DFT results

PBE+D3(BJ) predicts that MoCrS2Se2 (P3m1) has a bulk elastic modulus of 54 GPa.
DFT-PBE gives a film, in (001) orientation, of SnO2 (ca. 8 Å thick, outermost oxygen exchanged for sulfur) a calculated band gap of 0.86 eV.
PBE+D3 gives the (0001) corundum-type In2O3 surface (R-3c) (t_film = 9.8 Å) an IP of 6.45 eV. Experimentally, In2O3 (Ia-3) has an ionisation energy of 8.15 eV.
r²SCAN+rVV10 gives Ga3SeS2 (C2/m) a me* of 0.20 mₑ.
DFT-PBEsol predicts that Ti substituting for Al in AlF3 (Pm-3m) (1 in 8) (remark: doubtful: it includes the strain energy of another functional's geometry) has a ΔE_sub of 1.47 eV.
SevenNet-l3i5 (machine-learned potential) predicts that a neutral vacancy on the Al sublattice in In2GaAlO6 (R3) (40-site supercell, all Δμ = 0 relative to the elemental phases) has an E_f of 11.10 eV.
PBE+D3(BJ) predicts that a neutral vacancy on the Se sublattice (next to 3 Tl) in TlGaSSe (P3m1) (32-site supercell, all Δμ = 0 relative to the elemental phases) has an E_f of 0.90 eV.
PET-OMAD-S (machine-learned potential) gives As substituting for S (site 5 of 8) in Ti2WMoS8 (P3m1) (1 in 24) (remark: doubtful: it includes the strain energy of another functional's geometry) a ΔE_sub of 1.64 eV.